Calculated properties

HSE predicts that cubic TiCuAl6 (space group #225) (remark: without LO-TO splitting) has a highest phonon wavenumber at q = 0 (without LO–TO splitting) of 389 cm-1.
rVV10 gives 1T-PtS2 a calculated band-gap energy of 0.32 eV. Measurements on PtS2 (P-3m1) find a band gap of 0.95 eV.
PBEsol+SOC gives monoclinic CoPdNi4 (space group #10) a magnetization M of 0.78 μB/atom.
DFT-LDA predicts that trigonal ordered GeS1.5Te0.5 (space group #156) has a D(E) averaged from about 0.2 eV below to about 0.2 eV above E_F of 0.364 states/eV per atom.
HSE gives tetragonal CuTlTe2 (space group #122) (remark: doubtful: it includes the strain energy of another functional's geometry) a formation energy from the elements of -0.23 eV/atom. Experiment gives CuTlTe2 (phase not stated) a formation enthalpy of -72.6 kJ/mol (298 K, EMF).
HISS gives tetragonal Sc3Ti3Ru2Al4 (space group #139) (+2.25% shear strain between [100] and [001]) a calculated band-gap energy of 0.00 eV.
PET-OMAD-S (machine-learned potential) gives orthorhombic TaVNi6 (space group #65) a lowest ω_opt(Γ) (< 0 if imaginary) of 121.1 cm-1.
GGA-PBEsol predicts that tetragonal MgIn2S4 (space group #111) (on the lattice of MgIn2Se4) (remark: without LO-TO splitting) has a highest phonon wavenumber at q = 0 (without LO–TO splitting) of 296 cm-1.